Calculated properties

orthorhombic LuSi (No. 63) (ideal stoichiometry) was studied in r²SCAN + transition-state theory with r²SCAN vibrations (remark: this method missed its lab check on diffusion in compounds; a lower path may exist), where its Arrhenius activation energy of the a-axis net-transport diffusion coefficient (not the tracer one) of Lu at 300 °C equals 4.40 eV, its log10 of the mass-transport (non-tracer) diffusion coefficient of Lu along the a axis in cm²/s at 100 °C equals -59.9, its log10 of the mass-transport (non-tracer) diffusion coefficient of Lu along the a axis in cm²/s at 300 °C equals -39.2, its log10 of the mass-transport (non-tracer) diffusion coefficient of Lu along the a axis in cm²/s at 400 °C equals -33.5, its pre-exponential factor of the net-transport (not tracer) diffusion coefficient of Lu along a equals 0.3 cm²/s and its activation volume for net-transport (non-tracer) diffusion of Lu along the a axis equals 1.25 atomic volumes.